Calculated properties

AlCoNiRu in Pmmm; HSE06; density of states within about 0.2 eV of the Fermi energy 0.186 states/eV per atom; spin polarization P close to the Fermi level 0.97 %; largest local spin magnetic moment μ_spin 2.511 μB
Ag3GaO8P2 in C2/m; PBEsol (remark: doubtful); reciprocal of the direction-averaged inverse hole effective mass 4.263 m₀
IO2PbSb in I4mm; PBEsol; mean atomic volume 20.8 Å³ per atom
CsNS3 in R3m; PET-MAD-S 1.6 (machine-learned potential); bulk modulus K 10 GPa